amorphous InGaZnO4 generated with a cooling rate of 3 K/ps, O atom (bonded to 2 In, 1 Ga and 1 Zn; 3.55 Å from the defect) at interstitial H (charge -1; as a hydroxyl; nearest metals Ga at 2.4 Å, Zn at 2.6 Å, Ga at 2.6 Å, In at 2.7 Å and In at 2.9 Å)
functional: LAK on r2SCAN geometries
remark: such values missed their lab check; a learned potential made the glass; metals trap two of the electrons, and in HSE06 such forms are almost never as stable as charge +1; includes a lasting rearrangement of the glass
¹⁷O C_Q: -1.46 MHz